[scalar-relativistic CCSD(T)] isolated neutral He–I atom pair, state: lowest found, energy reference: free atoms (remark: not checked against measurements): interaction energy ΔE_int at 0.1 Å = 7089.9 eV, interaction energy ΔE_int at 0.125 Å = 4905.1 eV, interaction energy ΔE_int at 0.15 Å = 3589.4 eV, interaction energy ΔE_int at 0.2 Å = 2149.0 eV, interaction energy ΔE_int at 0.25 Å = 1384.8 eV, interaction energy ΔE_int at 0.3 Å = 926.2 eV
[DFT-LDA] wurtzite AlN carrying Be on the cation sublattice at 8.33% site occupancy and O on the anion sublattice at 8.33% site occupancy, zero pressure, single Al44Be4N44O4 SQS realization, uniform (no nucleation or domain walls) switching through the layered hexagonal structure (remark: not checked against measurements): ΔE_sw (switching barrier) = 185.5 meV per formula unit, ΔE between final and initial polarization states, E_final − E_initial, with dopants kept on their original sites = -0.8 meV per formula unit, P_s = ΔP/2 along the c axis = 134.8 μC cm⁻²
[RPBE] one Sn atom adsorbed on bare NiSi(010) (Pnma, b < a and b < c), any adsorbate–surface reaction included (remark: the same calculation in r2SCAN+rVV10 missed its lab check; may include a change of the surface itself; it reacts with the surface, and a lower structure may well be missing; the thin slab distorts; the surface is metastable, as it has a lower form): adsorption energy relative to the isolated gas-phase atom (positive = exothermic) = 3.61 eV
[r2SCAN meta-GGA] Gd,F-codoped t-ZrO2 (P42/nmc) with 3.12% Gd on the cation sublattice and 1.56% F on the anion sublattice, zero external stress, random alloy modelled by one Zr31GdO63F SQS (remark: not checked against measurements): min(a_pc, b_pc, c_pc) = 5.106 Å, length of the middle pseudocubic axis = 5.106 Å, pseudocubic long-axis length = 5.239 Å
[r²SCAN+rVV10//rev-vdW-DF2] splitting of CH3N(C)CH2CH2NCH* into CH3N(C)CH2CH2N* + CH* on the mixed aluminum/nickel-terminated NiAl(110) surface (remark: the same calculation in rev-vdW-DF2 missed its lab check): forward activation barrier from the adsorbed reactant = 1.00 eV
[r²SCAN+rVV10] Au2 supported on H-capped Si(111), with a single H atom per top-layer Si atom, lowest-energy configuration found, surface reaction allowed (remark: this method missed its lab check; it reacts with the surface, and a lower structure may well be missing): cluster binding energy per atom vs. separated adatoms on the surface (positive = bound) = 1.44 eV, E/atom above the bulk metal = 1.22 eV, per-atom atomization energy of the supported cluster, to free atoms and the bare surface = 2.60 eV
[r²SCAN ΔSCF on r²SCAN+rVV10 geometries] O-precovered Ru(0001) (0.25 ML, hcp sites, 2×2), C atom (bonded to H and 2 N; C-N 1.32 to 1.33 Å) of intact adsorbed 1,2,4-triazole, surface coverage 0.99 nm⁻² (remark: not checked against measurements): core-level C 1s binding-energy shift (relative to C bonded to H and 2 N in gaseous triazole, 1.32 and 1.34 Å from its heavy neighbours, after adding the adsorbate-free surface's work function) = -1.43 eV, initial-state part of the C 1s shift (relative to C bonded to H and 2 N in gaseous triazole, 1.32 and 1.34 Å from its heavy neighbours, after adding the adsorbate-free surface's work function) = 1.16 eV, final-state (screening) part of the C 1s shift (relative to C bonded to H and 2 N in gaseous triazole, 1.32 and 1.34 Å from its heavy neighbours, after adding the adsorbate-free surface's work function) = -2.59 eV
[PBEsol + Boltzmann transport with a constant relaxation time] orthorhombic CaAuIn2 in Cmcm, #63, relaxed using the r2SCAN functional, a the shortest axis and b the longest (remark: the same calculation in r2SCAN missed its lab check on Hall coefficients for a constant mean free path): ordinary R_H (B ∥ a, B → 0, 295 K) = -0.040 ×10⁻¹⁰ m³/C, ordinary R_H at 295 K (H ∥ b, low-field limit, negative if electron-like) = 4.39 ×10⁻¹⁰ m³/C, ordinary part of the weak-field Hall coefficient at 295 K for H//c (R_H < 0 if electron-like) = 4.47 ×10⁻¹⁰ m³/C, directional mean of the ordinary Hall coefficient for ω_cτ ≪ 1 at 295 K (R_H < 0 for electrons) = 2.94 ×10⁻¹⁰ m³/C